{"compound": "alpha-Ga4GeO8", "space_group": "C2/m, #12", "system": "neutral missing O atom (next to 1 Ga and 2 Ge), vs. pure elements, 26 atoms/cell", "method": "SevenNet-l3i5 (machine-learned potential)", "defect formation energy [eV]": 4.23}
{"compound": "alpha-tantalum", "system": "(111)-oriented surface, 16.3 Å thick film", "method": "PBE", "mean distance to the nearest neighbour [Å]": 2.782, "distance between the film's outermost nuclei [Å]": 14.71, "shortest distance between two atoms [Å]": 2.628}
{"compound": "Pt3ZrSe8", "system": "2D sheet", "method": "PET-MAD-S 1.6 (machine-learned potential)", "remark": "doubtful: the cell and its end members may not have kept one structure", "energy of mixing from PtSe2 and ZrSe2 as such sheets [meV/atom]": 83.42}
{"compound": "In6SbAs4P", "space_group": "Cm, #8", "method": "PBEsol", "shear modulus (Hill average) [GPa]": 24.85, "Young's modulus (Hill average) [GPa]": 64.70, "Poisson's ratio (Hill average)": 0.302, "Vickers hardness (empirical estimate) [GPa]": 3.753, "longitudinal speed of sound in a polycrystal [km/s]": 3.987, "transverse speed of sound in a polycrystal [km/s]": 2.125}
{"compound": "face-centered cubic ruthenium", "system": "(111)-oriented surface, 17.6 Å thick film", "method": "EAM (force field)", "surface energy [J/m²]": 2.67}
{"compound": "ordered Ga0.5Al0.5P0.75As0.25", "space_group": "Cm, #8", "system": "(010)-oriented surface, 9.8 Å thick film", "method": "LDA", "electron affinity [eV]": 4.69}
{"compound": "ordered YSc1.5In0.5N3", "space_group": "C2/m, #12", "system": "neutral missing Sc atom (site 1 of 2), vs. pure elements, 24 atoms/cell", "method": "PBEsol", "remark": "doubtful", "defect formation energy [eV]": 9.61}
{"compound": "MnFeIn4O8", "space_group": "F-43m", "method": "PBE", "remark": "not the ground state", "net moment [μB per atom]": 0.65}
{"compound": "Mn3Cd2Te5", "space_group": "Cm, #8", "system": "Sb substitutional on Te (site 4 of 5), substitution level 1/15", "method": "PBE", "remark": "not the ground state; doubtful: it includes the strain energy of another functional's geometry", "substitution energy [eV]": 1.37}
{"compound": "C54 titanium disilicide", "system": "(010)-oriented surface, 10.2 Å thick film", "method": "PET-OMAD-S (machine-learned potential)", "surface energy [J/m²]": 2.21}
{"compound": "ordered Zr0.5Ti0.5N", "space_group": "Pmmn, #59", "system": "neutral missing Ti atom, vs. pure elements, 32 atoms/cell", "method": "PBEsol", "defect formation energy [eV]": 3.77}
{"compound": "AlBN2", "system": "(11-20)-oriented film, slab thickness ca. 7 Å, Miller indices {110} in the underlying cubic lattice, Sb substitution at the outermost Al positions", "method": "HSE03", "ionization potential [eV]": 5.58}
{"compound": "In2GeSiO7", "space_group": "Cm", "method": "r2SCAN", "computed widest gap near the Fermi level [eV]": 3.150, "computed gap between filled and empty levels [eV]": 3.150}
{"compound": "A-type scandia", "system": "(0001)-oriented surface, 5.6 Å thick film", "method": "PBEsol", "ionization potential [eV]": 7.12}
{"compound": "RuNiSi2", "system": "(110) film, about 8 Å thick, with V for the outermost Ru", "method": "PBE", "net moment [μB per atom]": 0.23}
{"compound": "Nb2O5", "space_group": "P21/m", "system": "sheet, 1 layer", "experimental value": "Nb2O5 (phase not stated): ionisation energy = 7.79 eV", "method": "PBE+D2", "ionization potential [eV]": 9.28}